DFT results

At the r²SCAN level, an O atom (neighbours Ga at 1.89 Å (which has 4 O), Zn at 1.99 Å (4 O), Ga at 2.10 Å (4 O), In at 2.25 Å (5 O); 2.25 Å from the defect) at an O vacancy (charge +1; the missing O was bonded to 1 In, 1 Ga and 2 Zn; nearest metals Ga at 1.8 Å, Zn at 2.0 Å, In at 2.3 Å, Zn at 2.6 Å and Ga at 3.5 Å) in low-density a-InGaZnO4 model with ρ = 5.53 g·cm⁻³ (remark: not checked against measurements; a learned potential made the glass; this form is never the stable one in HSE06) shows an isotropic ¹⁷O hyperfine coupling of -68.7 MHz, a principal ¹⁷O hyperfine value (smallest in size) of -60.8 MHz, a principal ¹⁷O hyperfine value (middle in size) of -61.0 MHz and a principal ¹⁷O hyperfine value (largest in size) of -84.3 MHz.